Simulation summary

crystal	space group	system	functional	result
orthorhombic Ti2N2O	Cmc21, orthorhombic	uniaxially strained by +0.5% along [100]	LDA	strain-induced change in total energy 0.134 meV atom⁻¹; σ (uniaxial, tension positive) 0.535 GPa
cubic Si5Ge3	P-43m, cubic	(110) in-plane biaxial strain of -3%, no out-of-plane cell relaxation	PET-OMat-S (machine-learned potential)	strain-induced change in total energy 24.34 meV atom⁻¹; mean in-plane normal stress in the tension-positive convention -6.427 GPa
Cu6SbAsSe8	Amm2	-0.75% biaxial strain in the (001) plane	PET-OMat-S (machine-learned potential)	strain-induced change in total energy 0.526 meV atom⁻¹; mean in-plane normal stress in the tension-positive convention -0.480 GPa
monoclinic SnSi4C5	Cm, monoclinic	uniaxially strained by -1% along [010]	PET-OMAD-S (machine-learned potential)	strain-induced change in total energy 1.292 meV atom⁻¹; σ (uniaxial, tension positive) -3.696 GPa